Simulation summary

compound, symmetry, expt., method, formation energy [eV per atom]
tantalum nitride, "P-62m, no. 189", TaN (phase not stated): formation enthalpy = -58.2 kcal/mol (298 K), r2SCAN, -1.36
potassium nickel oxide K3NiO2, "P42/mnm, no. 136", -, r2SCAN, -1.17
NaInW2O8, P2/c, -, r2SCAN, -2.26
La2ZrAu3Al4 intermetallic, "P-4m2, no. 115", -, r2SCAN, -0.70
strontium rhodium oxide SrRh2O4, "Pmmn, no. 59", -, r2SCAN, -1.60
Y3Sc4Ga4 intermetallic, "Immm, no. 71", -, r2SCAN, -0.51
strontium copper manganese sulfide SrCuMnS3, "P21/m, no. 11", -, r2SCAN, -1.23
cadmium aluminum neptunium oxide CdAlNpO6, "P-31c, no. 163", -, r2SCAN, -2.46
Rh5PtZn6 intermetallic, "Cmmm, no. 65", -, r2SCAN, -0.49
Cu5Mn2(PO4)4(OH)2, "P-1, no. 2", -, r2SCAN+U, -1.84
La2AgGa intermetallic, "Fm-3m, no. 225", -, r2SCAN, -0.46
Y4NiCu3 intermetallic, "Pm, no. 6", -, r2SCAN, -0.28